Simulation summary

- (010)-oriented monoclinic Ge₃Se₂Te surface (P2₁/m, #11), thickness t = 6.1 Å: HISS ionization potential 5.08 eV